PBEsol ΔSCF on r2SCAN+rVV10 geometries predicts that a surface O atom (bonded to 2 Hf; 0.2 Å below the adsorbate-free surface's top heavy atom) beside intact adsorbed Hf(NMe2)4 on clean m-HfO2(001) (surface concentration Γ = 0.95 nm⁻²) (remark: its lab check passed, but had no case like this; the surface is metastable, as it has a lower form; partly dissociated, with a bond stretched by over 18%; includes a rearrangement of the slab) has an O 1s BE (vs. E_vac of the adsorbate-free surface, one-point calibration to experiment) of 535.18 eV and an O 1s core-level shift with respect to the substrate line of -1.01 eV.
HSE06 ΔSCF on r2SCAN+rVV10 geometries gives a surface O atom (bonded to Si, and to Al of the adsorbate; 1.3 Å below the adsorbate-free surface's top heavy atom) beside reacted AlMe3 (split into C2H6Al (on O) and C2H6 (with CH3 from the slab, with no bond to the surface)) on (101) surface of α-cristobalite SiO2 with OCH3 at a coverage of 4.9 nm⁻² (surface concentration Γ = 0.61 nm⁻²) (remark: its lab check passed, but had no case like this; other products may be lower) an O 1s BE (vs. E_vac of the adsorbate-free surface, one-point calibration to experiment) of 535.40 eV and an O 1s core-level shift with respect to the substrate line of -1.40 eV.
PBEsol ΔSCF on r2SCAN+rVV10 geometries predicts that a surface O atom (bonded to H and 2 Al, and to Ti of the adsorbate; donating 2 H bonds to O; 0.2 Å above the adsorbate-free surface's top heavy atom) beside intact adsorbed Ti(OMe)4 on hydroxylated α-Al2O3(0001), with 15.3 bridging OH per nm² (coverage 0.73 per nm²) (remark: its lab check passed, but had no case like this) has an O 1s BE (vs. E_vac of the adsorbate-free surface, one-point calibration to experiment) of 535.83 eV and an O 1s core-level shift with respect to the substrate line of 1.49 eV.
HSE06 ΔSCF on r2SCAN+rVV10 geometries predicts that an O atom (in C4H13N2OTi; bonded to H and Ti; donating an H bond to O) of the adsorbed product of the step O-Ti(NMe2)3* + OH → O-Ti(NMe2)2(OH)* + NMe2 (earlier: Ti(NMe2)4 binds at O-H and loses NMe2 as HNMe2) on hydroxylated anatase TiO2(001), with 4.7 terminal OH per nm² (coverage 0.78 per nm²) (remark: its lab check passed, but had no case like this; the real surface's full reconstruction is left out; the product may have lower forms) has an O 1s BE (vs. E_vac of the adsorbate-free surface, one-point calibration to experiment) of 536.19 eV and an O 1s core-level shift with respect to the substrate line of 0.43 eV.
PBEsol ΔSCF on r2SCAN+rVV10 geometries gives an O atom (bonded to C and Si, and to Mo of the surface; one of 2 alike) of intact adsorbed Si(OEt)4 on Mo(110)-(2×1) with 0.5 ML of O in threefold hollow sites (surface concentration Γ = 0.89 nm⁻²) (remark: its lab check passed, but had no case like this; at best metastable, as a reacted form is lower) an O 1s BE (vs. E_F, one-point calibration to experiment) of 532.78 eV.
PBEsol ΔSCF on r2SCAN+rVV10 geometries predicts that an O atom (in C4H13HfN2O; bonded to H and Hf; accepting an H bond from O) of the adsorbed product of the step O-Hf(NMe2)3* + H2O → O-Hf(NMe2)2(OH)* + HNMe2 (earlier: Hf(NMe2)4 binds at O-H and loses NMe2 as HNMe2) on hydroxylated (0001) surface of hexagonal La2O3 with 10.0 OH groups per nm² (surface concentration Γ = 0.83 nm⁻²) (remark: its lab check passed, but had no case like this; one of several forms of this termination; the surface is metastable, as it has a lower form; the product may have lower forms; a little less sure, as it converged slowly) has an O 1s BE (vs. E_vac of the adsorbate-free surface, one-point calibration to experiment) of 534.40 eV.
HSE06 ΔSCF on r2SCAN+rVV10 geometries gives a surface O atom (bonded to 2 Zr, and to Hf of the adsorbate; 0.2 Å below the adsorbate-free surface's top heavy atom; O-Zr 2.14 to 2.17 Å, O-adsorbate Hf 2.00 Å) beside the adsorbed product of the step O-H* + O-Hf(C5H5)(NMe2)2* → (O)2Hf(C5H5)(NMe2)* + HNMe2 (earlier: HfCp(NMe2)3 binds at O-H and loses NMe2 as HNMe2) on hydroxylated monoclinic ZrO2(001), with 7.5 bridging OH per nm² (coverage 0.93 per nm²) (remark: its lab check passed, but had no case like this; the product may have lower forms) an O 1s BE (vs. E_vac of the adsorbate-free surface, one-point calibration to experiment) of 535.61 eV and an O 1s core-level shift with respect to the substrate line of 0.56 eV.
LAK ΔSCF on r2SCAN geometries gives an added O atom (bonded to 1 Al at 1.84 Å and 4 Ti at 2.03 to 2.08 Å; 4.0 Å into the electrode from the electrode's outer plane) at interstitial O (4.0 Å into the electrode from the electrode's outer plane) in a stack of amorphous HfO2 between Ti3AlC(001) electrodes (remark: atoms' shifts narrowly missed their lab check; one small model of the interface; the stack's own moments are left out) an O 1s core-electron binding energy (CEBE) from the Fermi level, with one-line calibration to experiment of 531.47 eV.